crystal, case, theory, remark, NQCC C_Q for ¹⁷O [MHz]
non-crystalline InGaZnO₄ formed by cooling at 270 kelvin per picosecond, "O atom (bonded to 2 In, 1 Ga and 1 Zn at 1.89 to 2.24 Å), defect-free, quenched sample 2", HSE06 on r2SCAN geometries, such values missed their lab check; a learned potential made the glass, 2.23